cubic intermetallic Ru7Al (space group Fm-3m) by GFN1-xTB (tight binding) → volume 13.4 Å³/atom
rhombohedral lanthanum nickel zinc silicide LaNiZnSi (space group R3m), with the lattice vectors of LaNiZnAl by r2SCAN meta-GGA → phonon-limited resistivity at 300 K 68.6 μΩ cm
hexagonal lithium tantalum oxide LiTaO2 (space group P63/mmc) by DFT-LDA → hole mass (harmonic mean over directions) 0.626 m_e
hexagonal intermetallic PtAg5 (space group P-62m) by DFT (PBEsol) → bulk modulus 139 GPa
tetragonal titanium zirconium tin arsenide TiZrSn2As2 (space group P4mm), with the lattice vectors of TiZrSn2Sb2 by DFT (PBEsol) (remark: without LO-TO splitting) → top optical phonon 209 cm-1
triclinic PbCd5Te3S3 (space group P1) by DFT (PBEsol) → mean electron mass 0.17 m_e
rhombohedral titanium tribromide (TiBr3) (space group R-3) by rVV10 → density of states within about 0.4 eV of the Fermi level 0.727 states/eV per atom, spin polarisation near the Fermi level 95.37 %, highest zone-centre vibration of the computed cell 281.4 cm⁻¹, largest spin moment on one atom 0.875 μB
rhombohedral ScCuO2, (11-20) biaxial strain, ε∥ = +1.5%, ε⊥ = 0 by MACE-MPA-0 (machine-learned potential) (remark: without LO-TO splitting) → top optical phonon 613 cm-1
rhombohedral Al5PAs3Sb (space group R3m) by DFT (PBEsol) → theoretical band gap 0.34 eV
Cd2Ta2O7 (space group Fd-3m) by HSE06 hybrid DFT → theoretical band gap 3.64 eV; vs observed: band gap = 3.35 eV
Mg2Cd4Se5Te (space group P3m1) by DFT (PBEsol) → volume 28.5 Å³/atom
cubic intermetallic Li3Ga (space group Fm-3m), with the lattice vectors of Li3Au by DFT (PBEsol) → density of states within about 0.2 eV of the Fermi level 0.380 states/eV per atom, mean Fermi velocity 8.323 10⁵ m/s, Drude plasma energy (mean over directions) 6.920 eV, resistivity times mean free path, ρλ (mean over directions) 8.911 10⁻¹⁶ Ω m²